Simulation summary

Compound  Functional  Remark  Result
cubic BeS(110)/hexagonal Na₃As(0001) interface  r²SCAN+rVV10  -  work of separation per unit area 0.223 J m⁻²; closest atomic contact across the interface 2.76 Å; interface dipole (ID) 0.673 eV
Rh(111) coating on Ga₂O₃(0001) (corundum type)  r²SCAN+rVV10  this method failed a lab check: a work of adhesion's change between two substrates  interface separation energy 1.57 J m⁻²; W_adh (upper limit 2 × metal surface energy) 1.57 J m⁻²; angle of contact 114 degrees
tetragonal Sr₃Ti₂O₇(001)/cubic ZnS(110) interface, fit 2  r²SCAN+rVV10  -  work of separation per unit area 0.570 J m⁻²; closest atomic contact across the interface 1.91 Å; interface dipole (ID) -1.94 eV
Fddd TiGe2(010) on P63/mmc Ru(10-11)  r²SCAN+rVV10  -  work of separation per unit area 4.22 J m⁻²; closest atomic contact across the interface 2.36 Å; V_CPD -0.489 eV
cubic CoSi(100)/orthorhombic BaZnF₄(010) interface  r²SCAN+rVV10  this method failed a lab check: work of separation  work of separation per unit area 0.532 J m⁻²
P3m1 CuScS2(11-20) on F-43m ZnTe(110)  r²SCAN+rVV10  -  work of separation per unit area 0.364 J m⁻²; closest atomic contact across the interface 2.40 Å; interface dipole (ID) -0.310 eV
cubic CaO(100)/rhombohedral AlF₃(112̄0) interface, fit 2  r²SCAN+rVV10  -  work of separation per unit area 0.884 J m⁻²; closest atomic contact across the interface 1.83 Å; interface dipole (ID) -4.39 eV
monoclinic Nb₂O₅(111)/monoclinic Zn₃Mo₂O₉(102̄) interface  r²SCAN+rVV10  -  work of separation per unit area 0.687 J m⁻²; closest atomic contact across the interface 1.97 Å; interface dipole (ID) -0.352 eV
tetragonal Ga₂AsP(100) [zincblende (110)]/CaFe2O4-type SrIn₂O₄(001) interface  r²SCAN+rVV10  -  work of separation per unit area 0.961 J m⁻²; closest atomic contact across the interface 1.68 Å; interface dipole (ID) 1.65 eV
matlockite-type PbBrF(001)/trigonal BaMg₂Sb₂(0001) interface  r²SCAN+rVV10  -  work of separation per unit area 0.351 J m⁻²; closest atomic contact across the interface 2.76 Å; interface dipole (ID) -0.0571 eV
trigonal TiSe₂(0001)/δ-Ni₂Si(100) interface  r²SCAN+rVV10  -  work of separation per unit area 1.42 J m⁻²; closest atomic contact across the interface 2.22 Å; V_CPD 0.899 eV
hexagonal Hf(0001)/fcc Pt(111) interface  r²SCAN+rVV10  -  work of separation per unit area 6.13 J m⁻²; closest atomic contact across the interface 2.52 Å; V_CPD -1.27 eV
hexagonal YCuO₂(112̄2)/defect chalcopyrite ZnIn₂Te₄(001) interface, fit 2  r²SCAN+rVV10  -  work of separation per unit area 1.32 J m⁻²; closest atomic contact across the interface 2.05 Å; interface dipole (ID) -0.196 eV
orthorhombic Ta₃S₂(010)/tetragonal CdZnTe₂(100) [zincblende (110)] interface  r²SCAN+rVV10  this method failed a lab check: work of separation  work of separation per unit area 0.363 J m⁻²
rhombohedral PrAlO₃(112̄0)/cubic SrTiO₃(110) interface, fit 2  r²SCAN+rVV10  -  work of separation per unit area 3.52 J m⁻²; closest atomic contact across the interface 1.90 Å; interface dipole (ID) 0.286 eV
ilmenite-type CaSnO₃(101̄4)/orthorhombic BaTiO₃(010) interface  r²SCAN+rVV10  -  work of separation per unit area 1.67 J m⁻²; closest atomic contact across the interface 2.00 Å; interface dipole (ID) 0.207 eV